Computed values

Sc5HfMn4 (P4/mmm, no. 123)
functional: AM05
D(E) averaged from about 0.2 eV below to about 0.2 eV above E_F: 1.799 states/eV per atom
spin polarization around the Fermi energy: -55.12 %
largest local spin magnetic moment μ_spin: 3.235 Bohr magnetons

GeSiC (Ima2)
functional: r2SCAN+D3(BJ)
D(E) averaged from about 0.2 eV below to about 0.2 eV above E_F: 0.360 states/eV per atom

Fe3CoN4 (P-43m, no. 215), +1.5% (001) biaxial strain
functional: HSE06
D(E) averaged from about 0.2 eV below to about 0.2 eV above E_F: 0.221 states/eV per atom

Cr6NiPt (Pm-3)
functional: r2SCAN+rVV10
D(E) averaged from about 0.2 eV below to about 0.2 eV above E_F: 1.401 states/eV per atom

NiAgSn2 (P21/m), -1.5% uniaxial strain along [010]
functional: HSE12
D(E) averaged from about 0.2 eV below to about 0.2 eV above E_F: 0.273 states/eV per atom

HfNbN (P4/nmm, no. 129)
functional: vdW-DF-cx
D(E) averaged from about 0.2 eV below to about 0.2 eV above E_F: 0.506 states/eV per atom

Au4MnS4 (I-42m)
functional: r2SCAN
D(E) averaged from about 0.2 eV below to about 0.2 eV above E_F: 0.506 states/eV per atom
spin polarization around the Fermi energy: 31.56 %
largest local spin magnetic moment μ_spin: 4.113 Bohr magnetons

TaRu8 (I4/mmm, no. 139)
functional: PBEsol
remark: doubtful
D(E) averaged from about 0.2 eV below to about 0.2 eV above E_F: 1.109 states/eV per atom

NiIn4Ag (P4/mmm), +1% biaxial strain in the (001) plane
functional: PBEsol
D(E) averaged from about 0.2 eV below to about 0.2 eV above E_F: 0.413 states/eV per atom
energy relative to the unstrained structure: 1.247 meV/atom
avg. in-plane stress (+ = tension): 1.145 GPa

Sr2WTiO6 (C2/m, no. 12), under uniaxial strain of -0.8% in the [100] direction
functional: r2SCAN-L
D(E) averaged from about 0.2 eV below to about 0.2 eV above E_F: 0.288 states/eV per atom

Ni2PtAl5 (Imm2)
functional: AM05
D(E) averaged from about 0.2 eV below to about 0.2 eV above E_F: 0.282 states/eV per atom

Co4Ag (R-3m, no. 166)
functional: r2SCAN
D(E) averaged from about 0.2 eV below to about 0.2 eV above E_F: 0.675 states/eV per atom
spin polarization around the Fermi energy: -62.06 %
largest local spin magnetic moment μ_spin: 1.974 Bohr magnetons